Simulation summary

Crystal, Symmetry, System, measured, Functional, Remark, Result
CdI2-type YbI2, -, -, "a = 4.503, c = 6.972 Å, density = 5.8 g/cm³ (hexagonal)", HSE06+D3, -, a 4.483 Å; c 7.109 Å; crystallographic density D_x 5.728 g cm⁻³; mean nearest-neighbour (NN) spacing 3.118 Å
Pd5Si2, C2/c, at 8 GPa, -, r2SCAN meta-GGA, -, theoretical VBM–CBM gap 0.0 eV
W2TiS5Te, Cm, -, -, PET-MAD-S 1.6+D3(BJ) (machine-learned potential), -, lowest q = 0 optical phonon frequency ν_opt (minus sign if imaginary) 88.18 cm-1
MgInSnPb, P4mm, -, -, r2SCAN meta-GGA, -, volume per atom 26 Å3/atom
LaPtAu2, C2/c, +1.6% uniaxial strain along [100], -, vdW-DF3-opt1, -, DOS within ~0.2 eV of E_F 0.424 states/eV per atom
RhPt5, Cmmm, -, -, r2SCAN meta-GGA, -, DOS within ~0.2 eV of E_F 1.779 states/eV per atom; G_VRH 71.21 GPa; E_VRH 196.5 GPa; ν_H 0.380; longitudinal wave velocity of the polycrystalline aggregate 4.305 km s⁻¹; polycrystalline shear wave velocity 1.894 km s⁻¹
MnFe5GeGa, Amm2, -, -, DFT (PBEsol), -, theoretical VBM–CBM gap 0.0 eV
KZr3O6, Cm, -, -, DFT-LDA, doubtful: it includes the strain energy of another functional's geometry, formation energy from the elements -3.4 eV atom⁻¹
Ni2AuSn4, R-3m, at 16 GPa, -, r2SCAN meta-GGA, -, DOS within ~0.2 eV of E_F 0.260 states/eV per atom
LiNiO6I, P312, -, -, LDA+U, without LO-TO splitting, highest Γ-point phonon frequency 670 cm-1
RuAl2, I4/mmm, -1% uniaxial strain along [110], -, r2SCAN meta-GGA, -, strain energy E_s 1.446 meV per atom; applied uniaxial stress (σ > 0 for tension) -3.290 GPa
Pd2Cu3, I4/mmm, -, -, PET-MAD-S 1.6 (machine-learned potential), without LO-TO splitting, highest Γ-point phonon frequency 218 cm-1